DFT results

Formula & Space group & System & Theory & RPA site energy difference for adsorbed H (atop minus most favorable other site) [eV] \\
\hline
L10 PdZn (101) & P4/mmm & sites: 2 & the study of adsorption in the RPA (on RPBE's orbitals and structures) & 0.26 \\